First-principles data

[GAM] ScHf2NbCo8 in R3m, Rh dopant on a Co site (site 2 of 4), 1/24 substitution: DOS near E_F (about ±0.4 eV) = 1.363 states/eV per atom
[DFT (PBEsol)] PtAuBi6 in C2/m, neutral Pt vacancy, 32-atom simulation cell: DOS near E_F (about ±0.4 eV) = 0.483 states/eV per atom
[r2SCAN+SOC] Y4SiPTe2 in P2/m, neutral Y vacancy (next to 2 P, 1 Si and 3 Te), 32-atom simulation cell: DOS near E_F (about ±0.4 eV) = 0.166 states/eV per atom
[HSE06 hybrid DFT] CaZr2Pd9 in P4/mmm: DOS near E_F (about ±0.4 eV) = 0.217 states/eV per atom